Computed values

HSE gives HfPbS4Sr (Cmmm, orthorhombic) a heat of formation of -1.45 eV atom⁻¹.
r²SCAN predicts that Bi4Si3O12 (I-43d) has a heat of formation of -2.18 eV atom⁻¹.